Computed values

crystal, case, functional, remark, log10 of an upper bound on the high-pressure rate constant in s⁻¹ (200 °C), log10 of an upper bound on the high-pressure rate constant in s⁻¹ (300 °C), log10 of an upper bound on the high-pressure rate constant in s⁻¹ (400 °C)
gas-phase reaction NiCl2(NCMe) → NiCl2 + MeCN, NCMe: acetonitrile, a collision-limit estimate on ωB97M(2)//PBE0-D3(BJ), not checked against measurements, 6.0, 7.7, 8.9